Computed values

pyrochlore Y2Hf2O7 | DD-r²SCANH with spin-orbit coupling | difference between the lowest direct and fundamental band gaps (E_dir − Eg) in DD-r2SCANH 0.00 eV
In3AlP4 (I-42m, #121) | DD-r²SCANH with spin-orbit coupling | difference between the lowest direct and fundamental band gaps (E_dir − Eg) in DD-r2SCANH 0.00 eV
RbLi2BO3 (Pnma, #62) | DD-r²SCANH with spin-orbit coupling | difference between the lowest direct and fundamental band gaps (E_dir − Eg) in DD-r2SCANH 0.00 eV
La2O2Te (I4/mmm, #139) | DD-r²SCANH with spin-orbit coupling | difference between the lowest direct and fundamental band gaps (E_dir − Eg) in DD-r2SCANH 0.18 eV
PbBrCl (Pnma, #62) | DD-r²SCANH with spin-orbit coupling | difference between the lowest direct and fundamental band gaps (E_dir − Eg) in DD-r2SCANH 0.21 eV
Mg2Ge3O8 (C2/m, #12) | DD-r²SCANH with spin-orbit coupling | difference between the lowest direct and fundamental band gaps (E_dir − Eg) in DD-r2SCANH 0.26 eV
BaGa2SiS6 (P1, #1) | DD-r²SCANH with spin-orbit coupling | difference between the lowest direct and fundamental band gaps (E_dir − Eg) in DD-r2SCANH 0.13 eV
perovskite CaZrS3 | DD-r²SCANH with spin-orbit coupling | difference between the lowest direct and fundamental band gaps (E_dir − Eg) in DD-r2SCANH 0.00 eV
Li4TeO5 (P-1, #2) | DD-r²SCANH with spin-orbit coupling | difference between the lowest direct and fundamental band gaps (E_dir − Eg) in DD-r2SCANH 0.19 eV
Ca2Hf7O16 (R-3) | DD-r²SCANH with spin-orbit coupling | difference between the lowest direct and fundamental band gaps (E_dir − Eg) in DD-r2SCANH 0.03 eV
α-NaVO3 | DD-r²SCANH | difference between the lowest direct and fundamental band gaps (E_dir − Eg) in DD-r2SCANH 0.03 eV
SrTa2O6 (Pnma, #62) | DD-r²SCANH with spin-orbit coupling | difference between the lowest direct and fundamental band gaps (E_dir − Eg) in DD-r2SCANH 0.00 eV
Zr2ON2 (Ibca, #73) | DD-r²SCANH with spin-orbit coupling | difference between the lowest direct and fundamental band gaps (E_dir − Eg) in DD-r2SCANH 0.17 eV
t-ZrO2 | DD-r²SCANH with spin-orbit coupling | difference between the lowest direct and fundamental band gaps (E_dir − Eg) in DD-r2SCANH 0.08 eV
Ba3Ti2O7 (Fmm2, #42) | DD-r²SCANH with spin-orbit coupling | difference between the lowest direct and fundamental band gaps (E_dir − Eg) in DD-r2SCANH 0.12 eV
Ga4GeSb2Te (I-4, #82) | DD-r²SCANH with spin-orbit coupling | difference between the lowest direct and fundamental band gaps (E_dir − Eg) in DD-r2SCANH 0.00 eV